Q: What does r2SCAN give for Tl2TiCl2Br4 (C2/m, No. 12)?
A: The volume is 29.6 A^3/atom.

Q: What does HSE06 give for Mn2CoBi3S6 (C2/m, No. 12) (remark: doubtful)?
A: The volume is 21.7 A^3/atom.

Q: What does PBEsol give for La5Ga2 (C2/c)?
A: The volume is 28.9 A^3/atom.

Task: estimate the PET-OMat-S (machine-learned potential) result for Ga4Al2PSb5 (R3).
Answer: volume 28.5 A^3/atom